Compound  Symmetry  System  Method  Result
W₂Mo  P-3m1, No. 164  -1.5% equibiaxial strain in (0001)  EAM (force field)  total energy per atom referenced to zero strain 11.77 meV atom⁻¹; average in-plane stress (σxx + σyy)/2 (tensile > 0) -7.987 GPa
ordered In₀.₅Ga₁.₅O₃  Cm, No. 8  [001] axis strained uniaxially by -3%  GGA-PBE  total energy per atom referenced to zero strain 3.888 meV atom⁻¹; uniaxial tensile stress (negative in compression) -3.512 GPa
ordered W₀.₁₂₅Mo₀.₈₇₅  P2/m, No. 10  +3.6% shear, axes [001] and [010]  PET-OMat-S (machine-learned potential)  total energy per atom referenced to zero strain 6.884 meV atom⁻¹; shearing stress 3.865 GPa
SrPbRu₂O₆  I-42m, No. 121  +0.8% equibiaxial strain in (100)  MACE-MPA-0 (machine-learned potential)  total energy per atom referenced to zero strain 1.055 meV atom⁻¹; average in-plane stress (σxx + σyy)/2 (tensile > 0) 1.659 GPa
Zn6STe5  Cm  +2% biaxial strain in the (010) plane  PET-MAD-S 1.6+D3(BJ) (machine-learned potential)  total energy per atom referenced to zero strain 6.881 meV atom⁻¹; average in-plane stress (σxx + σyy)/2 (tensile > 0) 2.014 GPa
YScFe₄  F-43m, No. 216  biaxially strained by -1.5% in the (001) plane, cell otherwise fixed  SevenNet-l3i5 (machine-learned potential)  total energy per atom referenced to zero strain 5.049 meV atom⁻¹; average in-plane stress (σxx + σyy)/2 (tensile > 0) -3.670 GPa
GaAl3As4  Amm2  +2.4% biaxial strain in the (100) plane, other dimensions held  GFN1-xTB (tight binding)  total energy per atom referenced to zero strain 11.19 meV atom⁻¹; average in-plane stress (σxx + σyy)/2 (tensile > 0) 3.152 GPa
Ag5Pb2O6  P-31m  -1.2% uniaxial strain along [0001]  PET-OMat-S (machine-learned potential)  total energy per atom referenced to zero strain 0.813 meV atom⁻¹; uniaxial tensile stress (negative in compression) -1.357 GPa